4H-SiC with SiO2 films on its polar faces, C dangling bond (backed by three Si) with added Cl (charge 0; 0.1 Å into the 4H-SiC from the interface at the C face (000-1) of 4H-SiC; nearest its centre are C at 0.9 Å, Cl at 0.9 Å and Si at 2.2 Å) in a stack
functional: PBEsol on HSE06 geometries
remark: atoms' shifts narrowly missed their lab check; one small model of the interface
initial-state C 1s binding-energy shift caused by the defect (one atom 0.9 Å from the defect's centre): 1.28 eV
initial-state Si 2p binding-energy shift caused by the defect (one atom 2.2 Å from the defect's centre): 0.09 eV
initial-state Si 2p binding-energy shift caused by the defect (mean over 2 atoms 2.3 Å from the defect's centre): 0.08 eV
initial-state O 1s binding-energy shift caused by the defect (mean over 2 atoms 3.1 Å from the defect's centre): -0.18 eV
initial-state C 1s binding-energy shift caused by the defect (mean over 2 atoms 3.1 Å from the defect's centre, the lower in value of 2 sorts there): 0.10 eV
initial-state C 1s binding-energy shift caused by the defect (one atom 3.1 Å from the defect's centre, the higher in value of 2 sorts there): 0.17 eV